First-principles data

WC run on Pt2B, (10-11) film, about 10 Å thick, with Au for the outermost Pt finished: WF = 5.12 eV
HSE06 run on tetragonal TiTaNiAu intermetallic (P4mm, no. 99), (110)-oriented surface, 4.5 Å film finished: WF = 4.28 eV
PBEsol run on trigonal tantalum chromium nitride (TaCrN) (P31m, no. 157), (10-10)-oriented surface, 13.1 Å film finished: WF = 4.04 eV
r2SCAN run on rhombohedral Mo2Ru4CuAl intermetallic (R-3m, no. 166), (11-20)-oriented surface, 6.4 Å film finished: WF = 4.80 eV